Computed values

At the LDA + Kubo-Greenwood on PBEsol geometries level, nickel atoms randomly occupying aluminum lattice sites in Ni3Al (space group Pm-3m) (orientational average without atomic motion, starting from ferromagnetic order, defects on 23% of aluminum positions or 5.8 out of 100 sites in the crystal) (remark: spin-orbit coupling, which is left out, would probably raise it; functionals differ widely on it; any ferromagnetism of this host is weak, and may not be real) shows a spin-resolved residual resistivity for spin aligned with the starting magnetization of 90 uOhm cm and a spin-resolved residual resistivity for spin opposite to the starting magnetization of 80 uOhm cm.